Simulation summary

Compound & Case & Theory & Remark & Result \\
\hline
clean copper (111) surface & full inhibitor layer of phenol (bound by phenol → C6H5O* + ½ H2), lateral cell area 1.48 nm², 4.7 molecules per square nanometre & r2SCAN+rVV10 & the full layer is bonded otherwise than a lone molecule & work function 4.02 eV \\
Si(100)-(2×1), with one F on each dimer atom & etch step (*Ge)(*Si)SiF2 + HF(g) → (*Ge)SiF3 + *SiH (HF breaking the Si-Si back bond; once the site has reacted with 1 F2; Ge in place of one of the site's Si neighbours), 1.18 nm² cell & transition-state theory on RPBE//r2SCAN+rVV10 & r2SCAN+rVV10 missed its lab check on barriers & log10 of the rate of crossing the barrier in s⁻¹ (from the gas at 1 Torr, per free site, 25 °C) -20.2; log10 of the rate of crossing the barrier in s⁻¹ (from the gas at 1 Torr, per free site, 250 °C) -10.4; log10 of the rate of crossing the barrier in s⁻¹ (from the gas at 1 Torr, per free site, 600 °C) -5.0 \\
an O vacancy in amorphous In-Ga-Zn oxide (In:Ga:Zn = 2:1:1) & 171-atom sample no. 1 & HISS + transition-state theory with r2SCAN prefactors & a learned potential made the glass; not checked against measurements; corrected for the glass's own relaxation & activation energy of the defect's diffusivity (charge +2, 100 to 400 °C) 1.74 eV; log10 of the diffusivity's Arrhenius prefactor in cm²/s (charge +2, 100 to 400 °C) -0.1 \\
polar orthorhombic Hf₀.₅Zr₀.₅O₂ with Ce substituting for 6.25% of the cations & 0% biaxially strained (001) film, disorder represented by a single Hf₁₅Zr₁₅Ce₂O₆₄ SQS, concerted polarization flip via Pbcm as the oxygens pass between cations from one side of their plane to the other & HSE06 on r2SCAN+rVV10 geometries & not checked against measurements & switching barrier 181.0 meV per formula unit \\
polar orthorhombic (Pca21) Hf₀.₂₅Zr₀.₇₅O₂ with Y on 12.5% of the cation sites and compensating vacancies on 3.12% of the O sites & fully relaxed, single Zr₂₁Hf₇Y₄O₆₂ SQS & GGA-PBEsol & not checked against measurements; a more distorted form of the stress-free polar phase is lower & lattice constant a 5.244 Å; lattice constant b 5.096 Å; lattice constant c 5.117 Å \\
O vacancy with extra NH, near the a-Al₂O₃/a-InGaZnO₄ interface & distance from interface 1 into the amorphous InGaZnO₄: 1.5 Å & HSE & one site in one model; a metastable level; this method missed its lab check & transition level above valence band of amorphous InGaZnO4 (+1/0) 1.06 eV \\
monoclinic HfO2(010) between TiN(001) electrodes & O atom (bonded to 1 Ti at 2.02 Å and 2 Hf at 2.02 to 2.09 Å; 2.7 Å from the defect's centre; 2.0 Å into the monoclinic HfO2(010) from the electrode's outer plane) at C on O's site (2.2 Å into the monoclinic HfO2(010) from the electrode's outer plane) in a stack & LAK ΔSCF on r2SCAN geometries & atoms' shifts narrowly missed their lab check; one small model of the interface; the stack has a lower, rebuilt form; includes a wider rearrangement of the stack & core-level O 1s binding-energy shift (relative to the same atom without the defect) -1.21 eV \\
Si4O5N2 on Si(001) & O atom (bonded to 2 Si at 1.63 to 1.64 Å with an angle of 139°; 2.6 Å from the defect's centre; 1.4 Å into the amorphous Si4O5N2 from the interface) at an O vacancy (charge 0; 1.3 Å into the amorphous Si4O5N2 from the interface) in a stack & PBEsol ΔSCF on HSE06 geometries & atoms' shifts narrowly missed their lab check; one small model of the interface & core-level O 1s binding-energy shift (relative to the mean line inside the amorphous Si4O5N2 without the defect) -0.98 eV; initial-state part of the O 1s shift (relative to the mean line inside the amorphous Si4O5N2 without the defect) -0.41 eV; final-state (screening) part of the O 1s shift (relative to the mean line inside the amorphous Si4O5N2 without the defect) -0.57 eV \\
polar orthorhombic (Pca21) ZrO2 with Mg on 3.12% of the cation sites and compensating vacancies on 1.56% of the O sites & (111) film at -1% biaxial strain, one quasi-random Zr31MgO63 cell, uniform polarization reversal with the polar and spacer layers swapping roles & HSE06 on r2SCAN+rVV10 geometries & not checked against measurements & switching barrier 39.3 meV per formula unit \\
wurtzite Al0.75Sc0.25N with Y on 8.33% of the cation sites & (0001) film at +1% biaxial strain, one quasi-random Al32Sc12Y4N48 cell, uniform polarization reversal through the layered hexagonal structure & DFT-LDA & - & spontaneous polarization (half the charge switched along c) 100.3 μC/cm² \\
gaseous AlMe2(NHMe) & name: dimethyl(methylamido)aluminium & r2SCAN-D4//ωB97X-D3(BJ) & this method's mean absolute error is over its lab check's limit & vertical ionization energy 8.50 eV \\
Chevrel-phase AgMo₆Se₈ & r2SCAN-optimized geometry & r2SCAN + spin-orbit coupling + Boltzmann transport with a constant mean free path & the same calculation in r2SCAN missed its lab check & apparent carrier density from the size of the mean Hall coefficient at 295 K 2.40 ×10²² cm⁻³; Hall mobility at 295 K per nm of mean free path 0.635 cm²/(V s) \\
Mo (bcc)/IrAl (CsCl prototype) junction with both layers (110)-oriented & bottom → top, 4:2 surface cells, ε_max = 2.6%, close-packed rows ∥ & RPBE & the same calculation in r2SCAN missed its lab check; an idealized interface & work of adhesion (between the lower Mo and the upper IrAl) 4.14 J/m² \\
fragmentation of adsorbed SiF₂CH₃ into CH₃ and SiF₂ adspecies on Si-terminated CoSi₂(111) & - & harmonic transition-state theory on RPBE//rev-vdW-DF2 & - & log10 of the forward rate constant in s⁻¹ (200 °C) 3.5; log10 of the forward rate constant in s⁻¹ (300 °C) 4.9; log10 of the forward rate constant in s⁻¹ (400 °C) 6.0; log10 of the backward rate constant in s⁻¹ (300 °C, per site at unit coverages) 7.2 \\
Langmuir–Hinshelwood reaction of TaI₂* with H* yielding TaI* and HI* on N-terminated epsilon-TaN(10-11) & - & r2SCAN+rVV10//rev-vdW-DF2 & this method puts whole depositions too far uphill & reaction energy (each species adsorbed separately) 2.49 eV \\
gaseous NbF5(AsH3) & name: (arsine)pentafluoroniobium & r2SCAN-D4//ωB97X-D3(BJ) & not checked against measurements & vertical ionization energy 11.23 eV; adiabatic ionization energy (the cation is in loosely held pieces) 9.50 eV; vertical electron affinity 0.66 eV; adiabatic electron affinity 1.45 eV; anion vertical detachment energy 1.98 eV \\
in-plane Ni-vacancy migration at the Σ3(111)[1-10] symmetric tilt GB in NiAl (CsCl type) & - & RPBE & not checked against measurements & segregation energy from the same defect in bulk NiAl (negative if bound) -0.19 eV \\
perovskite SrHfO3 with 1 Hf for Sr and 1 Sr vacancy in 8 formula units & lowest arrangement found, stress-free, space group Pmm2, pseudocubic axes a ≤ b ≤ c & r2SCAN+rVV10 & not checked against measurements & lattice constant a 4.006 Å; lattice constant b 4.044 Å; lattice constant c 4.075 Å; volume per formula unit 66.02 Å³; mean bond angle at the anions that join octahedra 153.2 degrees \\
the reaction cyclo[C(CC)CCC(CH)CHCH]* + O* → cyclo[C(C)CCC(CC)CHCH]* + OH* on Ru(10-15) & - & RPBE//rev-vdW-DF2 & not checked against measurements & reaction energy (each species adsorbed separately) 0.53 eV \\
(001)-oriented monoclinic HfO₂ with an aminated surface of 3.8 NH₂ bridges and 3.8 OH bridges per nm² & reaction aniline → NHPh* + H* (by N-H scission), lateral cell area 1.06 nm², under 10 Pa of gas & transition-state theory on r2SCAN+rVV10 & this method missed its lab check on sticking probabilities; the product can fall back, so it assumes a further step that takes 1 s; the slab has a lower form; with estimated vibrations & log10 of the net rate per site in s⁻¹, ignoring competing reactions (150 °C) -8.1; log10 of the net rate per site in s⁻¹, ignoring competing reactions (250 °C) -9.2; log10 of the net rate per site in s⁻¹, ignoring competing reactions (350 °C) -10.0; log10 of the net rate per site in s⁻¹, ignoring competing reactions (450 °C) -10.5 \\
(0001) LaF₃ surface & reaction La(HCOO)* + F* + HCOOH(g) → La(HCOO)2* + HF(g) at a top La atom (originally bonded to 9 F), surface area of 1.33 nm² per cell & rev-vdW-DF2//r2SCAN+rVV10 & not checked against measurements & reaction energy of the ligand's uptake -0.14 eV \\
gaseous AlCl2(NiPr2) & name: dichloro(diisopropylamido)aluminium & ωB97M-V//ωB97X-D3(BJ) & - & change in the cation's energy on relaxing from the neutral's geometry -0.60 eV \\
gaseous CFBr2⁻ & anion of: dibromofluoromethyl radical & ωB97M-V//ωB97X-D3(BJ) & - & ground-state spin multiplicity 1 \\
As in place of one Rh atom 0.7 Å below the stepped Rh(211) surface & - & rev-vdW-DF2 & - & height of As above the clean surface's top atoms -0.71 Å; displacement of As from the lattice site 0.06 Å; distance from As to the nearest Rh 2.60 Å; Bader charge of As 0.16 e; largest displacement of a host atom 0.09 Å \\